First-principles data

Calculations on NbVCo₁₀ [C2/m, no. 12] with r2SCAN+rVV10 (remark: doubtful: it includes the strain energy of another functional's geometry) yield a ΔH_mix relative to VCo₅ (Cmmm) and NbCo₅ (Cmmm) of 10.24 meV per atom.